| formula | space group | case | method | remark | result | lab value |
|---|---|---|---|---|---|---|
| TlCu2Te3 | Cc | - | r2SCAN+rVV10 | - | shear modulus 16 GPa; Young's modulus 43 GPa | - |
| LiPt7 | Fm-3m | neutral V(Pt) center, Pt-rich | LDA | - | formation energy 1.34 eV | - |
| Hf3AlN | Cmcm | - | r²SCAN | - | shear modulus 107 GPa; Young's modulus 264 GPa | Hf3AlN (phase not stated): shear modulus 100 GPa (ceramic), Young's modulus 246 GPa (ceramic) |
| Hf3InC | Pm-3m | - | r²SCAN | - | net magnetic moment 0.00 μB/atom | - |
| cubic gallium monoarsenide | - | - | r²SCAN | - | density 5.28 g/cm³; energy above competing phases -454 meV/atom; cohesive energy 3.31 eV/atom | density 5.32 g/cm³ (cubic, 298 K), cohesive energy 3.26 eV per atom |
| CsNiAs | P4/nmm | - | r2SCAN+rVV10 | the magnetic order is undecided | net magnetic moment 0.08 μB/atom | - |
| Zn26SnO27 | F-43m | temperature: 300, carriers: electrons, doping: 19 | r2SCAN's bands with HSE06's correction to the gap (without spin-orbit coupling) | - | calculated band gap of the bands used 1.11 eV | - |
| Ba5Zn5In | P-6m2 | - | r²SCAN | - | shear modulus 13 GPa; Young's modulus 33 GPa | - |